First-principles data

Q: What does HSE06 hybrid DFT give for a (0 0 1)-oriented surface of orthorhombic calcium platinum hydride (CaPtH4) [Immm, No. 71] (10.2 Å thick)?
A: The calculated minimum vertical band gap is 2.506 eV.